Computed values

formula  case  theory  remark  log10 of the fraction of collisions leading to reaction at 100 °C (high-pressure limit)  log10 of the fraction of collisions leading to reaction at 200 °C (high-pressure limit)  log10 of the fraction of collisions leading to reaction at 300 °C (high-pressure limit)  log10 of the fraction of collisions leading to reaction at 400 °C (high-pressure limit)
ligand swap between (COD)Ru(CH₂CHCH₂)₂ and Al(CH₃)₃ in the gas phase, forming (COD)Ru(CH₂CHCH₂)(CH₃) + Al(CH₂CHCH₂)(CH₃)₂  cod: 1,5-cyclooctadiene  transition-state theory with Eckart tunneling on ωB97M-V//ωB97X-D3(BJ)  not checked against measurements; part of the path wasn't followed, so the barrier may be higher  -21.3  -18.2  -16.2  -14.7